Calculated properties

* BaNbO2N (space group Pmc21): HSE06 enthalpy of formation -2.36 eV atom⁻¹
* AcYSe3 (space group Pnma, orthorhombic): r2SCAN enthalpy of formation -2.31 eV atom⁻¹
* Au3PbGe (space group P4mm): PBE enthalpy of formation -0.01 eV atom⁻¹
* Al2Te5 (space group C2/m, monoclinic): r2SCAN+rVV10 enthalpy of formation -0.38 eV atom⁻¹
* Pb7Cs (space group R-3m, rhombohedral): r2SCAN enthalpy of formation -0.07 eV atom⁻¹
* Mo3KHTe3 (space group P63/m, hexagonal): r2SCAN+rVV10 enthalpy of formation -0.44 eV atom⁻¹
* ZnBaH (space group P4/nmm, tetragonal): r2SCAN+rVV10 enthalpy of formation -0.23 eV atom⁻¹
* BiOF (space group Pbcm, orthorhombic): r2SCAN enthalpy of formation -1.95 eV atom⁻¹
* PdCuBa2F2 (space group R3m, rhombohedral): r2SCAN enthalpy of formation -2.18 eV atom⁻¹
* CsN3 (space group C2/m, monoclinic): r2SCAN enthalpy of formation -0.18 eV atom⁻¹ [experimental value: CsN3 (I4/mcm): formation enthalpy -2.4 kcal/mol, or -0.026 eV/atom (298 K)]
* Mg11Sr4Li5P4 (space group P4/nmm, tetragonal): r2SCAN enthalpy of formation -0.55 eV atom⁻¹
* CsB6 (space group Pm-3m, cubic): r2SCAN enthalpy of formation 0.13 eV atom⁻¹